Computed values

La4YAu5 (space group P4/mmm); r2SCAN; bulk modulus B: 75 GPa
orthorhombic NbPd₂Au (space group Pmmn, no. 59); r2SCAN; bulk modulus B: 207 GPa
rhombohedral ordered Ba₀.₂₅Sr₀.₇₅Al₂ (space group R3m, no. 160); r2SCAN; bulk modulus B: 49 GPa
tetragonal CrMn₃Pd₁₂ (space group P4/mmm, no. 123); r2SCAN; bulk modulus B: 163 GPa
monoclinic Ba₃Au₄In₇ (space group C2/m, no. 12); r2SCAN; bulk modulus B: 51 GPa
monoclinic Y₅Co₂ (space group C2/c, no. 15); r2SCAN; bulk modulus B: 47 GPa
Na2Tm2B2TeO10 (space group P21/c); r2SCAN; bulk modulus B: 115 GPa
K2SrBr4 (space group Pbam); r2SCAN+rVV10; bulk modulus B: 18 GPa
rhombohedral Ti₃Ru₄In (space group R3̄m, no. 166); r2SCAN; bulk modulus B: 217 GPa
hexagonal Ba₃Ni(CN)₃ (space group P6₃/m, no. 176); r2SCAN; bulk modulus B: 50 GPa
monoclinic RhSiTe (space group P2₁/c, no. 14); r2SCAN; bulk modulus B: 126 GPa
monoclinic LaSeS (space group P2₁/c, no. 14); r2SCAN; bulk modulus B: 70 GPa